Simulation summary

Task: estimate the r2SCAN+rVV10 result for monoclinic PdRhSe₂I₂ (#12).
Answer: calculated isolated monolayer bandgap 0.25 eV

Q: What does r2SCAN+D4 give for orpiment (As₂S₃)?
A: The calculated isolated monolayer bandgap is 2.58 eV.

Task: estimate the vdW-DF3-opt2 result for triclinic NbWO₃Br₅ (#1).
Answer: calculated isolated monolayer bandgap 1.08 eV

Task: estimate the r2SCAN+rVV10 result for monoclinic Zr₂Te₃Cl₄ (#8).
Answer: calculated isolated monolayer bandgap 1.79 eV

Task: estimate the r2SCAN+D4 result for hexagonal WTeS (#186).
Answer: calculated isolated monolayer bandgap 1.34 eV

Task: estimate the r2SCAN+rVV10 result for BiPoF (P3m1).
Answer: calculated isolated monolayer bandgap 1.49 eV

Task: estimate the r2SCAN+rVV10 result for tetradymite-type Hf2PTe2 (R-3m).
Answer: calculated isolated monolayer bandgap 0.00 eV

Q: What does vdW-DF-cx give for rhombohedral La₂GeBr₂ (#166)?
A: The calculated isolated monolayer bandgap is 0.42 eV.

Task: estimate the r2SCAN+rVV10 result for orthorhombic HBO₂ (#36).
Answer: calculated isolated monolayer bandgap 6.72 eV

Q: What does optB86b-vdW give for FeOCl-type ZrNBr?
A: The calculated isolated monolayer bandgap is 1.83 eV.

Q: What does r2SCAN+D4 give for orthorhombic GaOBr (#29)?
A: The calculated isolated monolayer bandgap is 2.80 eV.

Q: What does r2SCAN+rVV10 give for hexagonal BiTeCl (#186)?
A: The calculated isolated monolayer bandgap is 2.13 eV.

Q: What does r2SCAN+rVV10 give for trigonal NaCa₃S₂Br₃ (#156)?
A: The calculated isolated monolayer bandgap is 0.61 eV.

Task: estimate the r2SCAN+rVV10 result for monoclinic Tl₂(OH)Cl (#11).
Answer: calculated isolated monolayer bandgap 3.07 eV

Q: What does vdW-DF-cx give for monoclinic SbAsP₂Se₆ (#8)?
A: The calculated isolated monolayer bandgap is 0.38 eV.

Q: What does rev-vdW-DF2 give for monoclinic GaAsTe (#4)?
A: The calculated isolated monolayer bandgap is 1.35 eV.